First-principles data

| formula | symmetry | theory | result |
|---|---|---|---|
| Tm2H4S | R-3m | r²SCAN | E_f -1.2 eV per atom |
| La2Zr3Zn2 | R3m | r²SCAN | 450 nm reflectance 60 %; 550 nm reflectance 61 %; 633 nm reflectance 60 %; 650 nm reflectance 60 % |
| Mg8Au2In | C2/m | r²SCAN | distance between the nearest magnesium and gold atoms 2.65 Å; distance between the nearest magnesium and indium atoms 3.01 Å |
| LaMg5Sb4 | P-3m1 | r²SCAN+rVV10 | mean atoms-in-molecules (AIM) charge on La 1.47 e; mean atoms-in-molecules (AIM) charge on Mg 1.56 e; mean atoms-in-molecules (AIM) charge on Sb -2.31 e |
| Sc2ZrCu9 | R-3m | r²SCAN | E_f -0.2 eV per atom |
| Ti6SiC4 | Cmcm | r²SCAN | K0 205 GPa |
| ScNb2Ga4 | I4/mmm | r²SCAN | mean atoms-in-molecules (AIM) charge on Sc 1.53 e; mean atoms-in-molecules (AIM) charge on Nb 0.61 e; mean atoms-in-molecules (AIM) charge on Ga -0.69 e |
| Mn2AgZn9 | P4/mmm | r²SCAN | shear elastic modulus 45.3 GPa; Young's modulus 118 GPa; Poisson's ratio σ 0.30; volumetric mass density 7.85 g/cm³; modulus of hydrostatic compression 97.0 GPa; universal anisotropy index A^U 1.0 |